Sn (#191) | r²SCAN | a: 3.246 Å | c lattice constant: 3.021 Å | ρ: 7.152 g/cm^3 | avg. NN distance r_NN: 3.021 Å | average distance between Sn and its 8 nearest neighbours: 3.189 Å [experimental value: Sn (phase not stated): density = 7.3 g/cm³ (293 K, higher of two allotrope values)]
NbOS, sheet, two layers, turned 180°, O over a hollow | PBE+D3(BJ) | a: 3.130 Å | avg. NN distance r_NN: 2.215 Å | geometric thickness (center to center of the outermost atoms): 8.204 Å | centre-to-centre interlayer spacing: 5.479 Å
VWN2 (#51) | PBE | a: 5.574 Å | unit-cell edge length b: 2.815 Å | c lattice constant: 4.855 Å | ρ: 11.46 g/cm^3 | avg. NN distance r_NN: 2.126 Å | average distance between V and its 6 nearest neighbours: 2.123 Å
ordered Cd0.5Hg0.5Te (#156) | PBEsol | a: 4.603 Å | c lattice constant: 7.542 Å | ρ: 6.817 g/cm^3 | avg. NN distance r_NN: 2.820 Å | average distance between Cd and its 4 nearest neighbours: 2.819 Å